Calculated properties

compound & symmetry & case & method & electron affinity (EA) [eV] \\
\hline
KCd2F5 & Immm & (100) surface, 8.7 Å film & HSE & 2.8 \\
(001) monoclinic La2CrO6 surface & No. 15 & slab thickness = 8.0 Å & r2SCAN+rVV10 & 2.9 \\
ScTaO4 & Pmn21 & (100) surface, 7.8 Å film & mTASK & 1.5 \\
(110) monoclinic lanthanum disilicate surface & No. 12 & slab thickness = 11.4 Å & r²SCAN & 1.0 \\